Simulation summary

- complex of MoO₂(CH₃)Cl with Al(CH₃)₂Cl formed when MoO₂Cl₂ and Al(CH₃)₃ exchange ligands in the gas phase, multiplicity = 1: r2SCAN-D4//ωB97X-D3(BJ) (remark: not checked against measurements) ΔH_298 with respect to the isolated reactants -145.2 kJ mol⁻¹
- m-HfO₂, O vacancy complexed with N at the O position (VO–NO), charge 0, spin 1/2, on the O site with 4 Hf at a mean 2.20 Å and the O site with 3 Hf at a mean 2.08 Å, about C1 symmetry, nucleus: N with 4 Hf at 2.08 to 2.20 Å, part of the defect, 4.38 Å from the atom with the most spin: hybrid DFT (HSE06) nitrogen-14 hyperfine interaction tensor eigenvalue closest to zero 1.71 MHz, intermediate-magnitude principal value of the ¹⁴N hyperfine tensor 1.90 MHz, principal ¹⁴N hyperfine coupling constant of largest magnitude 7.26 MHz, core spin-polarisation contribution to the ¹⁴N Fermi contact term -1.28 MHz
- aqueous Y(OH)₂(H₂O)-OY(OH)₂(H₂O) + HF + H₃O⁺ reaction (Y–O cleavage, Y₂O₃ cluster model), via initial addition of the incoming ligand to the metal, 1 M etchant as a preformed complex, 3 added explicit waters: ωB97M-V/SMD//B3LYP-D4 (remark: this method missed its lab check; rough, as its top isn't a saddle; the metal has fewer neighbors than in many solids, so may react far more easily than its film; the metal may hold too few waters; ωB97M-V's barriers on metals are below measured ones; forms with a further bridge, which can be much lower, were left out) gas-phase electronic contribution to the activation free energy at 25 °C 77.9 kJ mol⁻¹, continuum solvation contribution to ΔG‡ at 25 °C -44.6 kJ mol⁻¹, zero-point energy contribution to the Gibbs free energy of activation at 25 °C 1.1 kJ mol⁻¹, thermal enthalpy contribution to ΔG‡ at 25 °C -3.4 kJ mol⁻¹, activation entropy term −TΔS‡ at 25 °C 8.0 kJ mol⁻¹
- uncovered TiN(100) vs. amorphous Si₃N₄ functionalized with NH₂ at 4.3/nm² and NH at 4.3/nm², initial uptake of bis(ethylcyclopentadienyl)ruthenium after the inhibitor isopropanol (100 Pa; a layer with a one-molecule gap in each cell wherever it stays), gas-phase precursor at a pressure of 10 Pa: transition-state theory on optB88-vdW//r2SCAN+rVV10 (no better than guessing on published processes) (remark: r2SCAN+rVV10 missed its lab check on sticking probabilities; first steps on ideal surfaces, not a film's selectivity; one patch of a glass that a learned potential made; the slab has a lower form; this approach missed its lab check on selectivity; uptake on Si3N4 is rough; uptake on TiN(100) is rough) decimal log of the ratio of uptake rates on TiN(100) and on Si₃N₄ at 150 °C 1.3, decimal log of the ratio of uptake rates on TiN(100) and on Si₃N₄ at 250 °C 1.2, decimal log of the ratio of uptake rates on TiN(100) and on Si₃N₄ at 350 °C 1.1
- SiMe4 adsorbed on bare α-quartz SiO2(0001), closed by siloxane bridges, 0.70 intact molecules per nm²: RPBE-D3//r2SCAN+rVV10 (remark: not checked against measurements) adsorbate binding energy E_b (more negative = stronger binding) -0.36 eV
- CH₃O adlayer/HfSi(210) (Si-terminated, b < c < a), A = 1.07 nm²: r2SCAN+rVV10//rev-vdW-DF2 (remark: not checked against measurements; the surface itself rearranges; may be far too high, as forms that rebuild the surface were set aside) average formation energy ΔE_form per adsorbed species at 15.0 adsorbates/nm², with gaseous CH₄, H₂O and H₂ as references 1.15 eV
- RuAl(110) (clean surface), N atom (bonded to N and O) of intact adsorbed N2O, surface concentration Γ = 1.00 nm⁻²: PBEsol ΔSCF on r2SCAN+rVV10 geometries (remark: its lab check passed, but had no case like this; at best metastable, as a reacted form is lower) N 1s BE (vs. E_F, one-point calibration to experiment) 399.33 eV
- amorphous multicomponent oxide with In, Ga and Zn cations in a mole ratio of 1:3:2, O atom (bonded to 1 In, 1 Ga and 1 Zn; 3.39 Å from the defect) at an O vacancy (charge 0; the missing O was bonded to 2 In, 1 Ga and 1 Zn; nearest metals In at 1.4 Å, Ga at 1.6 Å, In at 2.5 Å, Zn at 2.6 Å and Ga at 3.7 Å): DFT (r2SCAN) (remark: not checked against measurements; a learned potential made the glass; with the core hole its sign may differ) O 1s binding energy shift in the initial-state approximation, relative to the O mean in the pristine film -0.02 eV, defect-induced initial-state shift in the O 1s binding energy of the same atom 0.14 eV
- gas-phase dissociation InH2Et → InHEt + H: r2SCAN-D4//ωB97X-D3(BJ) (remark: not checked against measurements) BDE(0 K) 2.88 eV
- polar orthorhombic (Pca21) Hf₀.₅Zr₀.₅O₂ with Ti on 9.38% of the cation sites, fully relaxed, one Zr₁₅Hf₁₄Ti₃O₆₄ SQS, lowest unconstrained polarization switching pathway found for 32 f.u.: r2SCAN+rVV10 (remark: not checked against measurements; may be too low; the saddle is unconfirmed) ferroelectric switching barrier 32.3 meV per formula unit
- an isolated pair of neutral Ti and Ir atoms, lowest electronic state found, classical scattering by the repulsive part of the potential, by centre-of-mass energy: scalar-relativistic CCSD(T) (remark: not checked against measurements) momentum-transport cross section for collisions at 100 eV 3.97 Å², momentum-transport cross section for collisions at 300 eV 2.63 Å², momentum-transport cross section for collisions at 1000 eV 1.53 Å², momentum-transport cross section for collisions at 3000 eV 0.824 Å²
- Si(100)-(2×1) slab fully H-capped at the dimers, one H per dimer atom, etch step (*Si)SiF3 + HF(g) → *SiH + SiF4(g) (HF breaking the last Si-Si back bond; once the site has reacted with 2 HF), cell area 1.18 nm²: ωB97M-V//r2SCAN+rVV10 (remark: not checked against measurements) adsorption energy before reaction (negative if bound) -0.26 eV, reaction energy from the separated reactants to the separated products -1.46 eV, E(adsorbed products) − E(separated reactants) -1.76 eV, E_des of the gaseous product 0.30 eV
- hydroxylated α-Al2O3(0001), with 15.3 bridging OH per nm², ordered monolayer of the aminosilane C10H17NSi (O-H* + R-SiMe2(NMe2) → O-SiMe2R* + HNMe2, R = phenyl), 2.56 molecules per nm², 2 per cell: rev-vdW-DF2 (remark: this kind of calculation missed its lab check; such tilts were far too large) tail tilt ⟨θ⟩ from the surface normal 39 deg
- the gas-phase ion-pair formation e⁻ + CrO3 → CrO2⁺ + O⁻ + e⁻: B2GP-PLYP-D3(BJ)//ωB97X-D3(BJ) (remark: not checked against measurements) 0 K thermochemical threshold energy 13.17 eV
- wurtzite GaN, Ga vacancy complexed with Sn at the Ga position (VGa–SnGa), charge -1, spin 1/2, about C1 symmetry, nucleus: Ga with 4 N at 1.92 to 1.95 Å, 1.93 Å from the atom with the most spin: PBEsol on HSE06 geometries C_Q(⁶⁹Ga) -13.6 MHz, spin density integrated over the atom's Voronoi cell 0.000 electrons
- otherwise H-covered Si(001)-2×1, reaction SiH2Cl2(g) → SiHCl2* + H* (dissociative adsorption; SiHCl2 goes to the Ge atom and H to the Si atom) at the two atoms of one dimer (bare Si and bare Ge), 2.36 nm² cell: transition-state theory on RPBE//r2SCAN+rVV10 (remark: r2SCAN+rVV10 missed its lab check on barriers) log10 of the reaction rate per free site in s⁻¹ from the gas at 1 Torr and 400 °C -2.8, log10 of the reaction rate per free site in s⁻¹ from the gas at 1 Torr and 600 °C -1.8, log10 of the reaction rate per free site in s⁻¹ from the gas at 1 Torr and 800 °C -1.2, log10 of the reaction rate per free site in s⁻¹ from the gas at 1 Torr and 1000 °C -0.7